First-principles data

Calculations on CrAsSe in Pca21 with r²SCAN yield a magnetization M of 1.00 Bohr magnetons per atom.
Calculations on monoclinic FeNiPt intermetallic in C2, monoclinic with r²SCAN yield a magnetization M of 1.39 Bohr magnetons per atom.
With r²SCAN+U, we obtain for Bi12CrO20 in I23 a magnetization M of 0.06 Bohr magnetons per atom.
With r²SCAN+U, we obtain for trigonal LaFeTeO6 in P-31c, trigonal a magnetization M of 0.00 Bohr magnetons per atom.
With r²SCAN+U, we obtain for cubic rubidium copper iron chloride (Rb2CuFeCl6) in Fm-3m, cubic a magnetization M of 0.00 Bohr magnetons per atom.
Calculations on orthorhombic yttrium rhodium selenide (Y4RhSe2) in Cmcm, orthorhombic with r²SCAN+rVV10 yield a magnetization M of 0.04 Bohr magnetons per atom.
With r²SCAN+U+rVV10, we obtain for InVF2 in R-3m a magnetization M of 0.00 Bohr magnetons per atom.
Calculations on orthorhombic rubidium gadolinium beryllium selenide (RbGdBeSe3) in Cmcm, orthorhombic with r²SCAN+rVV10 yield a magnetization M of 0.00 Bohr magnetons per atom.